DFT results

formula & symmetry & method & result \\
\hline
niobium rhenium molybdenum selenide NbReMo2Se8 & Pmm2, no. 25 & DFT (r2SCAN) & density of electronic states g(E) within roughly 0.4 eV on either side of the Fermi level 0.403 states/eV per atom \\
Fe2CuPt intermetallic & P4/mmm, no. 123 & DFT (r2SCAN) & density of electronic states g(E) within roughly 0.4 eV on either side of the Fermi level 0.515 states/eV per atom; spin polarization near the Fermi level -59.50 %; largest normal-mode wavenumber at the simulation cell's Brillouin-zone center 266.0 cm⁻¹; maximum local spin moment 3.109 μB \\